Calculated properties

1. orthorhombic (Pca2_1) Hf₀.₅Zr₀.₅O₂(001) ferroelectric capacitor with Ti-terminated TiN(111) electrodes at zero bias, 8 cation planes thick, ordered alloy, rock-salt TiN strained to fit the film, abrupt single-domain model, polarization counted from cubic fluorite, with 1 O removed for each outermost cation at its top interface, polarized toward the top interface: LDA on r2SCAN+rVV10 geometries (remark: the same calculation in HSE06 missed its lab check; a band edge is near the Fermi level in r2SCAN+rVV10, so carriers may spill into the film; electrons in the film probably pin an interface's barrier) φ_Bn at the interface where P points from the film into the electrode 0.16 eV